Simulation summary

DFT-r2SCAN run on Al3GdC3 (P63/mmc), neutral C-on-Al antisite defect (3-fold site), vs. pure elements, 42 atoms/cell (remark: doubtful: it includes the strain energy of another functional's geometry) finished: defect formation energy = 4.67 eV
DFT-r2SCAN run on Na2NbVS4 (P-6m2), neutral S-on-Na antisite, 32-atom cell, from the pure elements (remark: doubtful: the reference from which the result counts may be unsound) finished: defect formation energy = 1.91 eV
DFT-r2SCAN run on NbHf4N5 (I4/m), neutral N vacancy (next to 5 Hf and 1 Nb), vs. pure elements, 30 atoms/cell (remark: doubtful) finished: defect formation energy = 3.35 eV
PET-MAD-S 1.6 (machine-learned potential) run on Y4CNO2 (I4/mmm), neutral N vacancy, 32-atom cell, from the pure elements finished: defect formation energy = 4.36 eV
DFT-HSE06 run on GaAg8 (I4/mmm), neutral Ag vacancy (next to 10 Ag and 2 Ga), 27-atom host supercell, Ga-rich regime (remark: doubtful: it includes the strain energy of another functional's geometry) finished: defect formation energy = 0.63 eV
DFT-HSE06 run on ordered Sn0.375Ge0.5625Si0.0625 (Cm), neutral Sn vacancy (site 6 of 6), vs. pure elements, 32 atoms/cell (remark: doubtful: it includes the strain energy of another functional's geometry) finished: defect formation energy = 1.77 eV
DFT-r2SCAN run on In2GaAl5N8 (Cm), neutral N vacancy (site 6 of 8), 32-atom cell, from the pure elements finished: defect formation energy = 5.41 eV
DFT-HSE06 run on In3PtIr2Mg3 (P-62m), neutral interstitial N, vs. pure elements, 27 atoms/cell (remark: doubtful: it includes the strain energy of another functional's geometry) finished: defect formation energy = 1.56 eV
MACE-MPA-0 (machine-learned potential) run on SnCu2Zr (P63/mmc), neutral Sn vacancy, vs. pure elements, 32 atoms/cell finished: defect formation energy = 1.86 eV
optB86b-vdW run on Sn2NiCa2 (C2/m), neutral Ni vacancy, vs. pure elements, 30 atoms/cell (remark: doubtful: it includes the strain energy of another functional's geometry) finished: defect formation energy = 1.02 eV
DFT-r2SCAN run on Cu4PdMn (F-43m), neutral Mn-on-Pd antisite defect, vs. pure elements, 24 atoms/cell finished: defect formation energy = 0.57 eV
DFT-r2SCAN run on Ga3AlP2Sb2 (P3m1), neutral Sb vacancy (next to 3 Al and 1 Ga), 32-atom cell, from the pure elements finished: defect formation energy = 2.91 eV
PET-OMAD-S (machine-learned potential) run on Ga2Pt2ScCa (P-3m1), neutral Pt-on-Ga antisite defect, vs. pure elements, 36 atoms/cell finished: defect formation energy = 0.43 eV
PET-MAD-S 1.6 (machine-learned potential) run on Ga3B2P5 (R3m), neutral Ga vacancy (site 1 of 3), 30-atom cell, from the pure elements finished: defect formation energy = 3.37 eV
DFT-r2SCAN run on SnMnLi2Se4 (I-4), neutral Sn vacancy, vs. pure elements, 32 atoms/cell finished: defect formation energy = 5.27 eV
DFT-PBEsol run on CuCo4Nb (F-43m), neutral Co-on-Nb antisite defect, vs. pure elements, 24 atoms/cell finished: defect formation energy = 2.62 eV
DFT-r2SCAN run on Sn2CuPd5 (Pbam), neutral Cu vacancy, vs. pure elements, 32 atoms/cell finished: defect formation energy = 0.58 eV
DFT-PBEsol run on Hg2AgI5 (P1), neutral Hg-on-I antisite defect (site 4 of 5), vs. pure elements, 32 atoms/cell (remark: doubtful) finished: defect formation energy = 1.42 eV
SOGGA11 run on Hg3Cd3SeTe5 (Pmm2), neutral Cd vacancy (site 1 of 3), vs. pure elements, 24 atoms/cell (remark: doubtful: it includes the strain energy of another functional's geometry) finished: defect formation energy = 2.80 eV
PET-OMAD-S (machine-learned potential) run on In2ZnRh2 (P4/mbm), neutral In vacancy, vs. pure elements, 30 atoms/cell finished: defect formation energy = 2.23 eV
DFT-HSE06 run on ordered CdS0.25Se0.75 (Pmm2), neutral S-on-Se antisite defect (site 2 of 2), vs. pure elements, 32 atoms/cell (remark: doubtful: it includes the strain energy of another functional's geometry) finished: defect formation energy = -0.01 eV
DFT-HSE06 run on BeNa2GeSe4 (I-4), neutral Na vacancy (site 2 of 2), vs. pure elements, 32 atoms/cell (remark: doubtful: it includes the strain energy of another functional's geometry) finished: defect formation energy = 3.52 eV
DFT-PBEsol run on ordered Hf0.25Zr0.5Ti0.25N (C2/m), neutral Ti vacancy, vs. pure elements, 32 atoms/cell finished: defect formation energy = 3.04 eV
PET-OMat-S (machine-learned potential) run on Sc6InGa5 (Immm), neutral Sc-on-Ga antisite (site 1 of 3), 24-atom cell, from the pure elements finished: defect formation energy = 0.73 eV
DFT-r2SCAN run on Zn3Zr2 (P4/mbm), neutral Zr vacancy, 30-atom host supercell, Zr-rich regime finished: defect formation energy = 3.57 eV
DFT-r2SCAN run on Sn7Pd4Sr3 (P-1), neutral Sn vacancy (12-fold site), vs. pure elements, 28 atoms/cell finished: defect formation energy = 0.90 eV
DFT-r2SCAN run on MgCo6SbAs3 (P-6m2), neutral Mg-on-Co antisite (4-fold site), 33-atom cell, from the pure elements finished: defect formation energy = 0.75 eV
DFT-HSE06 run on copper zinc tin sulfide (P-42c), neutral S-on-Sn antisite defect, vs. pure elements, 32 atoms/cell (remark: doubtful: it includes the strain energy of another functional's geometry) finished: defect formation energy = 4.19 eV
MACE-MPA-0 (machine-learned potential) run on In3AuCo (P3m1), neutral Au self-interstitial, vs. pure elements, 30 atoms/cell finished: defect formation energy = 0.93 eV
MS0 run on CrBaSeO6 (C2), neutral O self-interstitial, vs. pure elements, 27 atoms/cell (remark: doubtful: it includes the strain energy of another functional's geometry) finished: defect formation energy = 0.77 eV
DFT-PBEsol run on LaAu9Zn3 (P-1), neutral Zn-on-Au antisite (12-fold site), 26-atom cell, from the pure elements finished: defect formation energy = -0.08 eV
SG4 run on Ca3Au4Zn2In2 (P-3m1), neutral Zn interstitial, 33-atom cell, from the pure elements (remark: doubtful: it includes the strain energy of another functional's geometry) finished: defect formation energy = -0.13 eV